VRbP₂S₇ (C2), neutral phosphorus self-interstitial, 33 atoms per supercell by TM → total magnetic moment per cell 5 μB, maximum site-projected spin moment 1.752 μB